With MACE-MPA-0+D3(BJ) (machine-learned potential), we obtain for Al substituting for Si (site 2 of 2) in HfSiC2 (P3m1) (1 in 8) a substitution energy of 0.77 eV.
With DFT-PBE, we obtain for HfTiS4 (Pc, monoclinic) a unit-cell parameter a of 6.038 Å, a unit-cell parameter b of 5.972 Å and a length of lattice vector c of 6.245 Å.